Calculated properties

crystal & symmetry & case & functional & remark & result \\
\hline
NiC$_2$N$_2$SeS & Cm & +3% uniaxial deformation along [010] & rVV10 & - & lowest q = 0 optical phonon frequency ν$_{opt}$ (minus sign if imaginary) 101.6 cm⁻¹ \\
Zn2OS & I-42d & - & HSE06 hybrid DFT & - & lattice parameter a 4.997 angstrom; c lattice constant 9.897 angstrom; ρ$_{calc}$ 4.806 g/cm^3; average nearest-neighbor distance 2.088 angstrom; average distance d$_{avg}$ from Zn to the 2 nearest atoms 2.007 angstrom \\
LiBiTi$_2$O$_6$ & P4mm & - & vdW-DF3-opt1 & doubtful: the cell is unstable against strain in DFT & K$_0$ 77 GPa \\
TaMn4Ru & F-43m & -2% biaxial strain in the (111) plane & HSE06 hybrid DFT & without LO-TO splitting & highest phonon wavenumber at q = 0 (without LO–TO splitting) 374 cm⁻¹ \\
MgGeBi$_2$ & I$\bar{4}$2d & - & GGA-PBEsol & - & mean atomic volume 34 Å^3/atom \\
CaNiZn4 & P-6m2 & on the lattice of CaNiCu4 & r2SCAN meta-GGA & - & calculated band gap E$_g$ 0.0 eV \\
LuScAu$_2$O$_6$ & P2/m & +4.5% (100) biaxial strain & DFT-LDA & - & mean atomic volume 14 Å^3/atom \\
ZrAuAl & F$\bar{4}$3m & - & GGA-PBEsol & - & enthalpy of formation -0.6 eV/atom \\
Ti8Fe2ZnCd & I4/mmm & +1.5% uniaxial strain along [001], other dimensions held & r2SCAN+rVV10 & - & density of states within about 0.4 eV of the Fermi energy 0.712 states/eV per atom; E$_{strain}$ 1.918 meV per atom; uniaxial stress σ (positive in tension) 2.461 GPa \\
MgZrRhCu & F$\bar{4}$3m & - & GGA-PBEsol & - & resistivity ρ at 300 K 33 μΩ cm \\
LaAu$_2$Ga$_2$ & I4/mmm & - & PET-OMat-S (machine-learned potential) & - & lowest q = 0 optical phonon frequency ν$_{opt}$ (minus sign if imaginary) 19.91 cm⁻¹ \\
Hg$_2$Zn$_3$S$_5$ & R3m & - & SevenNet-l3i5 (machine-learned potential) & - & enthalpy of formation -0.5 eV/atom \\